Simulation summary

[r2SCAN ΔSCF] quartz (SiO2) (P3_221), Zr_Si–N_O pair, charge +1, atom: N with 1 O at 1.47 Å, 1 Si at 1.72 Å and 1 Zr at 2.06 Å, part of the defect (remark: such values missed their lab check): core-level N 1s binding-energy shift (relative to N on O's site at charge -1) = 5.27 eV, initial-state part of the N 1s shift (relative to N on O's site at charge -1) = 5.58 eV, final-state (screening) part of the N 1s shift (relative to N on O's site at charge -1) = -0.31 eV
[PBEsol ΔSCF on r2SCAN+rVV10 geometries] hydroxylated monoclinic HfO2(001) surface (7.6 bridging OH/nm²), N atom (in C11H24N3Zr; bonded to H, 2 C and Zr; donating an H bond to O) of reacted ZrCp(NMe2)3 (turned into C11H24N3Zr (with H from the slab, on Hf and O)), coverage 0.95 per nm² (remark: not checked against measurements; other products may be lower): core-level N 1s binding-energy shift (relative to N bonded to 2 C and Zr in gaseous ZrCp(NMe2)3, a mean over 3 such atoms) = 2.15 eV
[PBEsol ΔSCF on r2SCAN geometries] wurtzite AlN (P6_3mc), Y_Al–Ga_Al pair, charge 0, atom: N with 2 Al at 1.86 Å, 1 Ga at 1.93 Å and 1 Y at 2.19 Å, 1.9 Å from the defect (remark: such values missed their lab check): core-level N 1s binding-energy shift (relative to the perfect crystal) = -0.31 eV